Computed values

According to rev-vdW-DF2//r²SCAN+rVV10, the etch step (*Si)2SiI2 + I(g) → (*Si)SiI3 + *Si• (I• breaking the Si-Si back bond; once the site has reacted with 1 HI) on mono-H-terminated Si(111), one H per top-layer Si (1.15 nm² cell) (remark: not checked against measurements; the path was followed in a higher electronic state; without the halogen atom's spin-orbit coupling) has a reaction energy relative to the separated reactants of -0.49 eV.
According to DFT (PBEsol), Ni at the Σ9 (111)/(-1-15)[1-10] asymmetric tilt grain boundary in fcc Cu (1.0 solute atoms per nm²) (remark: the same calculation in r2SCAN missed its lab check; a lower structure may exist; the solute's site lies off the boundary plane) has a minimum segregation energy over all sites, relative to the most stable bulk Cu site (negative if bound) of 0.00 eV.
According to HSE06 hybrid DFT, Pd_W in tungstenite (WS2) [P63/mmc, no. 194] (remark: unreliable, as a larger cell changes the relaxation energy greatly) has a Franck-Condon shift dFC for capture of an electron by a center of charge 0 of 0.15 eV.
At the r²SCAN+rVV10 level, the band of the C-H stretch of CH3 bonded to three Mo (the higher in wavenumber of 2 such; one mode per cell) at the reacting site after the step Pt(MeCp)Me3 → Pt(MeCp)Me2* + Me* on clean Mo(110) (1.1 nm² cell) (remark: such values missed their lab check in r2SCAN+rVV10; other bonds also changed, which the equation doesn't show; the product may have lower forms) shows a ν̃_harm of 2952 cm-1, an anharmonic wavenumber ν̃_anh (Morse approximation) of 2803 cm-1 and a harmonic frequency with H replaced by D of 2169 cm-1.
At the rev-vdW-DF2 level, the reaction CH3OH* → CH2OH* + H* on Ir(211) precovered with 1.6 hfac per nm² (1.82 nm² cell, hfac: hexafluoroacetylacetonate) (remark: this method missed its lab check on clean surfaces' barriers) shows a forward activation barrier from the adsorbed reactant of 0.58 eV and a reverse activation barrier from the separately adsorbed products of 1.07 eV.
At the LAK ΔSCF on r²SCAN geometries level, a Ga atom (neighbours O at 1.83, 1.84 and 1.87 Å; H at 1.62 Å; nearest metal Ga at 3.08 Å; 1.62 Å from the defect) at interstitial H (charge -1; as H on metal; nearest metals Ga at 1.6 Å, In at 2.0 Å, In at 3.3 Å, Ga at 3.4 Å and Ga at 3.5 Å) in amorphous In-Ga oxide (In:Ga = 1:5) (remark: not checked against measurements; a learned potential made the glass; usually not the lowest form at this charge; without the cell's charged background, about 0.2 eV higher per unit of positive charge) shows a Ga 2p core-level binding energy shift relative to the Ga average in the defect-free film of -0.23 eV.
According to G0W0@ωB97X-D3(BJ)//ωB97X-D3(BJ), gaseous TaF4(NiPr2) (name: (diisopropylamido)tetrafluorotantalum) (remark: not checked against measurements) has a binding energy of occupied level 25, counted from the highest, with levels of like energy grouped of 25.7 eV, a binding energy of occupied level 26, counted from the highest, with levels of like energy grouped of 28.4 eV, a binding energy of occupied level 27, counted from the highest, with levels of like energy grouped of 35.3 eV and a binding energy of occupied level 28, counted from the highest, with levels of like energy grouped of 36.1 eV.
According to LAK on r²SCAN geometries, an O atom (neighbours Ga at 1.92 Å (which has 5 O), In at 2.06 Å (4 O), Zn at 2.07 Å (4 O), Zn at 2.08 Å (4 O); 3.68 Å from the defect) at an O vacancy holding one H (charge 0; as H on metal; the missing O was bonded to 3 In and 1 Zn; nearest metals In at 2.0 Å, In at 2.1 Å, In at 2.4 Å, Zn at 2.5 Å and Zn at 3.5 Å) in amorphous phase of In-Ga-Zn-O with 2:1:1 cation stoichiometry (remark: a learned potential made the glass; it may ionize in a larger cell; this form is never the stable one in HSE06) has a l = 0 component of the spin population in the atom's PAW augmentation sphere of 0.005 electrons and a p-projected spin density integrated over the atomic PAW sphere of 0.052 electrons.
At the r²SCAN on r²SCAN+rVV10 geometries level, reacted Si2Cl6 (split into Cl3Si (on Pt), Cl2Si (on Pt) and Cl (on Pt)) on clean Pt(111) (coverage 0.94 per nm²) (remark: other products may be lower) shows a work function with the adsorbate present of 5.70 eV.
According to HSE06 on r²SCAN geometries, F_i at the As core of the Lomer edge dislocation in cubic GaAs [F-43m, no. 216] (Burgers vector 1/2⟨110⟩, line along ⟨110⟩, glide plane (001), core structure: 5/7 ring, one defect per 16.0 Å of line) (remark: the same calculation in r2SCAN missed its lab check in Si; includes the potential of a charged line, which depends on the cell; the crystal between the cell's cores is strongly sheared) has a defect–dislocation interaction energy at defect charge q = -1, with attraction counted as positive of 1.40 eV.
According to r²SCAN with a full core hole, an O atom (neighbours Ga at 1.86 Å (which has 4 O), Zn at 1.88 Å (4 O), In at 2.10 Å (6 O)) in amorphous phase of In-Ga-Zn-O with 2:3:1 cation stoichiometry (defect-free, quenched sample 8, 1 eV broadening, energy scale calibrated to ZnO's measured peak) (remark: not checked against measurements; a learned potential made the glass) has a X-ray absorption cross-section σ at O K-edge peak 1 of 2 of 1.10 Mb and an O K-edge XANES peak height (absolute cross section, 2nd of 2 peaks) of 0.70 Mb.
According to r2SCAN meta-GGA, Hf on Zr's site next to Nb on Zr's site in monoclinic ZrO2 [P21/c] (charge +1, atom: Hf with 7 O at 2.05 to 2.24 Å, part of the defect) has a QTAIM atomic charge of Hf in the ground state of 2.65 e.
According to ωB97X-D3(BJ), the gas-phase abstraction Al(CH3CH(CH3)O)(CH3)2 + CF3 → Al(CH3CH(CH3)O)(CH2)(CH3) + CHF3 has a molar reaction entropy ΔrS at T = 298 K and p = 1 bar of -8.1 J/(mol K) and a ΣZPE(products) − ΣZPE(reactants) of 1.6 kJ/mol.
According to optB88-vdW//rev-vdW-DF2, Sc(acac)3 adsorbed on Al/Sc-terminated Al3Sc(111) precovered with 15.3 Al per nm² (2.03 nm² cell, acac: acetylacetonate) (remark: the same calculation in rev-vdW-DF2 missed its lab check on clean surfaces; the surface itself rearranges; an adsorbed state may be short-lived; it binds differently on the clean surface) has a ΔΔE_ads vs. clean surface (positive = weaker binding) of 0.67 eV.
At the transition-state theory on RPBE with PBEsol's prefactor level, the isolated In adatom on Ru(0001) at an A step (square microfacet) (remark: the same calculation in r2SCAN+rVV10 missed its lab check on barriers; only a scale, as the barrier is under 3 kT) shows a single-path rate of terrace migration by hopping at 25 °C of 9.9e+10 s⁻¹, a single-path rate of terrace migration by hopping at 100 °C of 1.7e+11 s⁻¹, a single-path rate of terrace migration by hopping at 250 °C of 2.9e+11 s⁻¹ and a single-path rate of terrace migration by hopping at 400 °C of 4.1e+11 s⁻¹.
At the r²SCAN+rVV10 level, a surface O atom (bonded to H and Si, and to Al of the adsorbate; donating an H bond to N; 0.1 Å below the adsorbate-free surface's top heavy atom) beside intact adsorbed AlMe2(OiPr) on (0001) face of beta-Si3N4 bearing 6.0 OH and 6.0 NH species per square nanometre (coverage 0.67 per nm²) (remark: the surface is metastable, as it has a lower form) shows an oxygen–hydrogen bond length of 1.05 Å, an oxygen–silicon bond length of 1.67 Å, an O–Al bond length to the adsorbate of 1.91 Å and a hydrogen-bond distance from the donated H to the N acceptor of 1.52 Å.
According to optB86b-vdW, a 6-layer stack of BN in Ab Bc Ab Bc Ca Bc stacking (sites lettered from the bottom, anions in capitals) (remark: not checked against measurements) has a perpendicular separation of neighbouring atomic planes across the gap between layers 1 and 2 from the bottom of 3.258 Å, a perpendicular separation of neighbouring atomic planes across the gap between layers 2 and 3 from the bottom of 3.246 Å, a perpendicular separation of neighbouring atomic planes across the gap between layers 3 and 4 from the bottom of 3.246 Å, a perpendicular separation of neighbouring atomic planes across the gap between layers 4 and 5 from the bottom of 3.249 Å and a perpendicular separation of neighbouring atomic planes across the gap between layers 5 and 6 from the bottom of 3.258 Å.
According to r²SCAN+rVV10, an S atom (bonded to 6 F) of intact adsorbed SF6 on bare (001) surface of monoclinic HfO2 (coverage 0.95 per nm²) (remark: the surface is metastable, as it has a lower form) has a shortest S–F bond length of 1.56 Å, a largest bond length d(S–F) of 1.64 Å and a vertical position with respect to the top non-H surface atom prior to adsorption of 2.6 Å.
According to HSE06 hybrid DFT, defect complex of C_O and F near the interface of amorphous HfO2 on amorphous In2O3 (2.3 Å into the amorphous In2O3 from interface 1) (remark: one site in one model; includes a wider rearrangement of the stack; a lower state of another sort isn't counted; an unsure charge correction; not checked against measurements) has a binding energy (positive if bound) relative to interstitial F 5.8 Å into the amorphous In2O3, Fermi level at the VBM of amorphous In2O3 of 0.61 eV, an E_bind (> 0 if bound) relative to interstitial F 5.8 Å into amorphous In2O3, EF at mid-gap (a-In2O3) of 0.61 eV and a F dissociation energy to interstitial F 5.8 Å into a-In2O3, EF at the CBM of a-In2O3 of 0.61 eV.
At the r2SCAN meta-GGA level, near-interfacial V_O in an amorphous La2O3/SiO2 bilayer, both layers amorphous (1.5 Å into the amorphous La2O3 from interface 2, total charge +1, reaction: H in the O vacancy → the vacancy + H on a nearby anion) (remark: one path at one site in one model; may include a change elsewhere in the stack; a lower spin state wasn't relaxed; only H's modes are counted; not checked against measurements) shows a ZPE correction to Ea,fwd with ordinary hydrogen (protium) of 0.004 eV, a ZPE correction to the forward barrier (D) of 0.003 eV, a zero-point energy correction to the reverse barrier for hydrogen of -0.172 eV, a ZPE(transition state) − ZPE(final state) for deuterium of -0.122 eV, a reaction-energy shift from zero-point motion for ¹H of 0.176 eV and a ZPE(final state) − ZPE(initial state), D isotope of 0.124 eV.
At the ωB97M-V/C-PCM//B3LYP-D4 level, Si-O bond rupture in the Si(CH2SiH3)(OH)2-OSiH3 model cluster by H3PO4-assisted water attack in aqueous solution, representing a low-k film or a silane monolayer (3 further explicit waters, etchant at 1 mol/L, associative path) (remark: this method missed its lab check) shows a relative Gibbs energy of the pre-reactive complex (25 °C, separated reactants as zero) of 19.9 kJ/mol, a relative Gibbs energy of the intermediate adduct (25 °C, separated reactants taken as zero) of 99.7 kJ/mol and a product-complex free energy at 25 °C, referenced to the free reactants of 24.6 kJ/mol.
At the RPBE level, hexagonal SiC [P63mc, no. 186] (6H polytype, in tension along [2-1-10], other stresses relaxed) (remark: the same calculation in r2SCAN missed its lab check) shows a theoretical tensile strength, taken at the first true-stress peak of 52.6 GPa.
According to r²SCAN+rVV10 on r²SCAN geometries, an extra Ge atom in organosilicate glass (SiCOH) with CH2 as a quarter of its bridges (charge 0, mean over cells) (remark: not checked against measurements; the glass is a bond-switching model) has a diffusion barrier for 10 Å of travel starting at the global-minimum site of 2.58 eV.
At the ωB97M-V/SMD//B3LYP-D4 level, the aqueous cleavage of the Si-N bond of Si(NHSiH3)F2-NHSiH3 (a cluster model of silicon nitride) by water (helped by NH3) (3 further explicit waters, etchant at 1 mol/L, associative path) (remark: this method missed its lab check) shows a relative Gibbs energy of the pre-reactive complex (25 °C, separated reactants as zero) of 27.4 kJ/mol, a free energy of TS1 (Si–O formation with H transfer) relative to the isolated reactants at 25 °C of 37.3 kJ/mol, a G_rel of the 1st intermediate (adduct, T = 25 °C, referenced to separated reactants) of -20.3 kJ/mol, a Gibbs energy ΔG of transition state 2 (transfer of hydrogen) relative to the infinitely separated reactants at 25 °C of 8.0 kJ/mol, a relative Gibbs energy of the adduct INT2 (25 °C, separated reactants as zero) of -1.7 kJ/mol and a Gibbs free energy of the third intermediate (adduct) relative to the separated reactants at 25 °C of 16.1 kJ/mol.
According to r²SCAN+rVV10, Ga-doped, O-deficient tetragonal Hf0.75Zr0.25O2 (P42/nmc) with Ga on 12.5% of cation sites and compensating vacancies on 3.12% of O sites (stress-free, one quasi-random Hf21Zr7Ga4O62 cell) (remark: not checked against measurements; the tetragonal cell is distorted, and is tetragonal only on average) has a Hill-averaged bulk modulus of 210 GPa and a shear modulus (Voigt–Reuss–Hill average) of 84 GPa.
According to HSE06 on r²SCAN geometries, sulfur-doped BAs (F-43m) with a dopant concentration of 5.7×10²⁰ atoms/cm³ (1.56% of the arsenic replaced) (periodic array of neutral dopants, at the undoped r2SCAN lattice, no spin-orbit coupling) (remark: not checked against measurements) has a number of conduction-band electrons per donor of 1 and a calculated band gap of the pristine host of 1.821 eV.
According to RPBE on r²SCAN geometries, Be_C in orthorhombic Mo2C [Pbcn, no. 60] (rich limits set by the pure elements or spontaneous vacancies, ignoring other compounds) (remark: not checked against measurements) has a dissolution energy of Be from bulk Be (Mo-rich) of 1.37 eV and a dissolution energy of Be from bulk Be (C-rich) of 1.92 eV.
At the PW6B95-D3(BJ)//ωB97X-D3(BJ) level, the protonolysis reaction Ti(NH2)2I2(g) + NH3(g) → Ti(NH2)3I(g) + HI(g) (remark: the same calculation in ωB97M-V missed its lab check on transition metals' reaction enthalpies) shows a ΔH of reaction at 298 K of 70.7 kJ/mol.
According to r²SCAN+rVV10, an isolated slab with 6 metal-atom layers built from bulk ferroelectric Pca21 Hf0.5Zr0.5O2 in the (100) orientation (polar axis c, Hf and Zr in alternate planes, 1×2 cell, bare, doped with 2 Dy for Hf and 1 O vacancy per 51 Å² cell, dopants in the second cation layer at the face with the lower vacuum level before doping) (remark: not checked against measurements; the doped film is only metastable) has an average effective coordination number of Dy of 5.8, an average bond length around dysprosium of 2.231 Å, a mean QTAIM charge of Dy of 2.08 e, a shortest interatomic distance d(Dy–Dy) of 3.69 Å, a d_min(Dy–V_O) of 2.01 Å and a mean bond-vector change far from the dopant atoms of 0.02 Å.
According to optB88-vdW//rev-vdW-DF2, cyclic CH(SiI3)CHCHCHCH adsorbed on Si-terminated Mo5Si3(110) (remark: the same calculation in rev-vdW-DF2 missed its lab check; some starts fell apart, so it may be short-lived) has a chemisorption or physisorption energy (negative if bound) of -1.89 eV and a formation energy relative to HI(g), SiH4(g), CH4(g) and H2(g) of 1.82 eV.
At the HSE06 hybrid DFT level, interstitial H in amorphous In-Al-Zn oxide (In:Al:Zn = 3:1:2) (mean over 7 sites with 3 In around the hydroxyl's O) (remark: a learned potential made the glass; not checked against measurements) shows a lowest one-hop O–O proton transfer barrier, q = +1 of 0.64 eV.
At the HSE06 at r²SCAN's lattice level, the (Cu_Zn + Si_Zn) complex in B4 ZnO (charge +2, C1 symmetry, local vibrational mode: the 2nd highest of 4) (remark: its lab check passed, but had no case like this) shows a ν_harm of 835 cm-1.